Calculated properties

PET-OMAD-S (machine-learned potential) run on ZnIr2Se4 (space group Fd-3m) finished: bulk modulus B = 94 GPa
HISS+SOC run on ordered LiGaSe1.5S0.5 (space group C2) finished: bulk modulus B = 44 GPa
DFT (PBEsol) run on HfPtPdAu (space group I-4m2) finished: bulk modulus B = 213 GPa
PET-OMAD-S (machine-learned potential) run on CaRu2P2 (space group I4/mmm) finished: bulk modulus B = 113 GPa